According to PET-OMat-S (machine-learned potential), TiIr2In (P4/mmm, tetragonal) has a frequency of the lowest Γ-point optical mode (negative values denote imaginary frequencies) of 23.15 1/cm. According to DFT-PBEsol, InTaTe4 (P2/c) has a frequency of the lowest Γ-point optical mode (negative values denote imaginary frequencies) of -29.59 1/cm. At the hybrid DFT (HSE06) level, MoPt2-type VPt2 (Immm, orthorhombic) (-1.5% biaxial strain in the (010) plane) shows a frequency of the lowest Γ-point optical mode (negative values denote imaginary frequencies) of 110.7 1/cm. According to MEAM (force field), rock-salt titanium(IV) carbide (+1% uniaxial strain along [110]) has a frequency of the lowest Γ-point optical mode (negative values denote imaginary frequencies) of 687.5 1/cm. According to DFT (r2SCAN), K2MgGeSe4 (I-42m, tetragonal) (+2.4% biaxial strain in the (110) plane) has a frequency of the lowest Γ-point optical mode (negative values denote imaginary frequencies) of 75.70 1/cm, a direction-averaged optical dielectric constant of 4.603 and a n_∞ (orientational average) of 2.145. According to optB88-vdW, AgCu (P63/mmc, hexagonal) has a frequency of the lowest Γ-point optical mode (negative values denote imaginary frequencies) of 91.93 1/cm. At the DFT-PBEsol level, LiMgInO3 (Imm2, orthorhombic) shows a frequency of the lowest Γ-point optical mode (negative values denote imaginary frequencies) of 170.3 1/cm, a direction-averaged optical dielectric constant of 3.976, an orientation-averaged phonon thermal conductivity at 300 K of 7.729 W/(m·K), an isotopically pure lattice thermal conductivity κ_pure at 300 K, averaged over x, y and z of 7.747 W/(m·K) and a n_∞ (orientational average) of 1.994. At the DFT (r2SCAN) level, PbSnS2 (R3m) shows a frequency of the lowest Γ-point optical mode (negative values denote imaginary frequencies) of 40.81 1/cm. According to DFT-PBEsol, BaCuZnAl (R3m, rhombohedral) has a frequency of the lowest Γ-point optical mode (negative values denote imaginary frequencies) of 63.11 1/cm. According to N12, Be2Si2P3As (C2, monoclinic) has a frequency of the lowest Γ-point optical mode (negative values denote imaginary frequencies) of 166.0 1/cm. At the PET-OMat-S (machine-learned potential) level, Zr3CoNi2Si3 (P-62m) shows a frequency of the lowest Γ-point optical mode (negative values denote imaginary frequencies) of 141.9 1/cm. According to DFT-PBEsol, 3R-YCuO2 has a frequency of the lowest Γ-point optical mode (negative values denote imaginary frequencies) of 122.5 1/cm, an orientation-averaged phonon thermal conductivity at 300 K of 15.87 W/(m·K), a phonon thermal conductivity perpendicular to the c-axis at 300 K of 14.98 W/(m·K) and an isotopically pure lattice thermal conductivity κ_pure at 300 K, averaged over x, y and z of 16.07 W/(m·K). According to PET-OMat-S (machine-learned potential), Co2MnIn (Fm-3m, cubic) has a frequency of the lowest Γ-point optical mode (negative values denote imaginary frequencies) of 192.2 1/cm. According to DFT-PBEsol, CaSn2Te3 (P-3m1, trigonal) has a frequency of the lowest Γ-point optical mode (negative values denote imaginary frequencies) of 55.43 1/cm. According to MACE-MPA-0 (machine-learned potential), AuCu3O2 (P2, monoclinic) has a frequency of the lowest Γ-point optical mode (negative values denote imaginary frequencies) of 30.42 1/cm. At the PET-OMAD-S (machine-learned potential) level, Nb8Ni3Ru (C2/m, monoclinic) (-3% biaxial strain in the (001) plane) shows a frequency of the lowest Γ-point optical mode (negative values denote imaginary frequencies) of 23.37 1/cm.